DFT results

| Formula | Symmetry | Case | Method | Remark | CBM depth below vacuum [eV] |
|---|---|---|---|---|---|
| K$_2$HOBr(010) | P2$_1$/m, monoclinic | 6.3 Å film | DFT (r2SCAN) | - | 1.06 |
| CdSnSCl2 | Cmcm | sheet, 2 layers | DFT (r2SCAN) | - | 3.01 |
| Mg$_2$VBr$_6$ | C2/m, monoclinic | sheet, 2 layers | DFT (LDA) | - | 3.69 |
| WTiO4 | P21 | (001) surface, 5.1 Å film | hybrid DFT (HSE06) | - | 5.55 |
| Ga$_6$SbAs$_5$(10$\bar{1}$0) | P31m, trigonal | 6.1 Å film | DFT (r2SCAN) | - | 4.46 |
| Mg$_3$Bi$_2$ | - | (0001) film, about 14 Å thick, with Sb for the outermost Bi | HSE12s | - | 5.01 |
| BaIn$_2$Te$_4$(100) | P4/nbm, tetragonal | 12.7 Å film | DFT-PBEsol | - | 4.24 |
| KGaPo$_2$(101) | I4/mcm, tetragonal | 11.0 Å film | DFT-PBEsol | - | 3.54 |
| BaBi$_2$O$_6$(10$\bar{1}$1) | P$\bar{3}$1m, trigonal | 11.1 Å film | r2SCAN+rVV10 | - | 5.48 |
| ordered ZrS$_{1.75}$Se$_{0.25}$ | Cm, monoclinic | sheet, 2 layers | TASK | - | 4.96 |
| PtSe4 | P21/c | sheet, 2 layers | HSE06+D3(BJ) | doubtful | 4.99 |
| ordered In$_{0.5}$Ga$_{0.5}$BAs$_2$(010) | P1, triclinic | 7.4 Å film | HISS | - | 4.30 |